Crystal  Symmetry  Method  Result
Heusler Pd2HfAl  Fm-3m  r2SCAN  rms displacement along one axis at 0 K (Pd) 0.047 Å; rms displacement along one axis at 0 K (Hf) 0.034 Å; rms displacement along one axis at 0 K (Al) 0.054 Å
AuIrS2  P63/mmc, hexagonal  r2SCAN  rms displacement along one axis at 0 K (Au) 0.038 Å; rms displacement along one axis at 0 K (Ir) 0.025 Å; rms displacement along one axis at 0 K (S) 0.041 Å
Ba2MgBi2  Cmc21, orthorhombic  r2SCAN+rVV10  rms displacement along one axis at 0 K (Ba) 0.043 Å; rms displacement along one axis at 0 K (Mg) 0.065 Å; rms displacement along one axis at 0 K (Bi) 0.038 Å
spinel Lu2CdSe4  -  r2SCAN+rVV10  rms displacement along one axis at 0 K (Lu) 0.036 Å; rms displacement along one axis at 0 K (Cd) 0.043 Å; rms displacement along one axis at 0 K (Se) 0.043 Å
β-ruthenium tetraphosphide  P-1, triclinic  r2SCAN  rms displacement along one axis at 0 K (Ru) 0.030 Å; rms displacement along one axis at 0 K (P) 0.042 Å
RuAsTe  P21/c, monoclinic  r2SCAN  rms displacement along one axis at 0 K (Ru) 0.031 Å; rms displacement along one axis at 0 K (As) 0.037 Å; rms displacement along one axis at 0 K (Te) 0.031 Å
nickel(II) pyrovanadate  P21/c, monoclinic  r2SCAN+U  rms displacement along one axis at 0 K (Ni) 0.040 Å; rms displacement along one axis at 0 K (V) 0.037 Å; rms displacement along one axis at 0 K (O) 0.057 Å
titanium carbosilicide  P63/mmc, hexagonal  r2SCAN  rms displacement along one axis at 0 K (Ti) 0.036 Å; rms displacement along one axis at 0 K (Si) 0.057 Å; rms displacement along one axis at 0 K (C) 0.050 Å
MgCr2S4  Fd-3m  r2SCAN  rms displacement along one axis at 0 K (Mg) 0.056 Å; rms displacement along one axis at 0 K (Cr) 0.041 Å; rms displacement along one axis at 0 K (S) 0.049 Å
SrHf(BO3)2  R-3, rhombohedral  r2SCAN  rms displacement along one axis at 0 K (Sr) 0.043 Å; rms displacement along one axis at 0 K (Hf) 0.029 Å; rms displacement along one axis at 0 K (B) 0.052 Å; rms displacement along one axis at 0 K (O) 0.059 Å
CuMnCr4S8  F-43m, cubic  r2SCAN  rms displacement along one axis at 0 K (Cu) 0.047 Å; rms displacement along one axis at 0 K (Mn) 0.045 Å; rms displacement along one axis at 0 K (Cr) 0.043 Å; rms displacement along one axis at 0 K (S) 0.048 Å
RbBi(SCN)4  P21212, orthorhombic  r2SCAN  rms displacement along one axis at 0 K (Rb) 0.063 Å; rms displacement along one axis at 0 K (Bi) 0.040 Å; rms displacement along one axis at 0 K (C) 0.070 Å; rms displacement along one axis at 0 K (N) 0.076 Å; rms displacement along one axis at 0 K (S) 0.070 Å
K2SnO3  Pnma  r2SCAN  rms displacement along one axis at 0 K (K) 0.061 Å; rms displacement along one axis at 0 K (Sn) 0.035 Å; rms displacement along one axis at 0 K (O) 0.066 Å
monoclinic yttrium oxide hydroxide  -  r2SCAN  rms displacement along one axis at 0 K (Y) 0.034 Å; rms displacement along one axis at 0 K (O) 0.058 Å; rms displacement along one axis at 0 K (H) 0.167 Å
LiZnPO4·H2O  Pna21, orthorhombic  r2SCAN  rms displacement along one axis at 0 K (Li) 0.083 Å; rms displacement along one axis at 0 K (Zn) 0.046 Å; rms displacement along one axis at 0 K (H) 0.168 Å; rms displacement along one axis at 0 K (P) 0.043 Å; rms displacement along one axis at 0 K (O) 0.067 Å
MgCoTeO6  P-31c, trigonal  r2SCAN+U  rms displacement along one axis at 0 K (Mg) 0.053 Å; rms displacement along one axis at 0 K (Co) 0.034 Å; rms displacement along one axis at 0 K (Te) 0.029 Å; rms displacement along one axis at 0 K (O) 0.052 Å
La5Sn2O12  C2/m, monoclinic  r2SCAN  rms displacement along one axis at 0 K (La) 0.034 Å; rms displacement along one axis at 0 K (Sn) 0.031 Å; rms displacement along one axis at 0 K (O) 0.059 Å
BiGaCr2S6  P21/m, monoclinic  r2SCAN  rms displacement along one axis at 0 K (Bi) 0.038 Å; rms displacement along one axis at 0 K (Ga) 0.044 Å; rms displacement along one axis at 0 K (Cr) 0.042 Å; rms displacement along one axis at 0 K (S) 0.050 Å
orthorhombic perovskite SmRhO3  -  r2SCAN  rms displacement along one axis at 0 K (Sm) 0.031 Å; rms displacement along one axis at 0 K (Rh) 0.030 Å; rms displacement along one axis at 0 K (O) 0.054 Å
CrNbS5  P21/m, monoclinic  r2SCAN+rVV10  rms displacement along one axis at 0 K (Cr) 0.045 Å; rms displacement along one axis at 0 K (Nb) 0.034 Å; rms displacement along one axis at 0 K (S) 0.049 Å
Nb2Co2GaBi  I-42d, tetragonal  r2SCAN  rms displacement along one axis at 0 K (Nb) 0.033 Å; rms displacement along one axis at 0 K (Co) 0.037 Å; rms displacement along one axis at 0 K (Ga) 0.039 Å; rms displacement along one axis at 0 K (Bi) 0.028 Å
K3NpO4(O2)  P21/c, monoclinic  r2SCAN  rms displacement along one axis at 0 K (K) 0.063 Å; rms displacement along one axis at 0 K (Np) 0.031 Å; rms displacement along one axis at 0 K (O) 0.067 Å
Ca2(Se2O5)(SeO3)  P-1  r2SCAN  rms displacement along one axis at 0 K (Ca) 0.049 Å; rms displacement along one axis at 0 K (Se) 0.042 Å; rms displacement along one axis at 0 K (O) 0.065 Å
LiLa2VO6  P-1, triclinic  r2SCAN  rms displacement along one axis at 0 K (Li) 0.081 Å; rms displacement along one axis at 0 K (La) 0.033 Å; rms displacement along one axis at 0 K (V) 0.039 Å; rms displacement along one axis at 0 K (O) 0.060 Å